reaction Mo(PhEt)2* → Mo(PhEt)* + PhEt* on Mo(110) precovered with 9.1 NH per nm², 1.75 nm² cell, PhEt: ethylbenzene | harmonic transition-state theory on RPBE//rev-vdW-DF2 (remark: the layer has a lower arrangement that the search missed; the path may rise further; only an estimate, as no saddle converged; may be too fast, as any rise to the separated fragments isn't counted) | base-10 logarithm of the reaction probability per incident gas molecule at 300 °C, if not blocked by the layer -35.5
CH3CH2I* → C2H5* + I* on Ru(0001) precovered with 5.9 CH3/nm², supercell area of 1.02 nm² | harmonic transition-state theory on rev-vdW-DF2 (remark: this method missed its lab check on clean surfaces' barriers; any barrier to entering the layer is left out) | base-10 logarithm of the reaction probability per incident gas molecule at 300 °C, if not blocked by the layer 0.0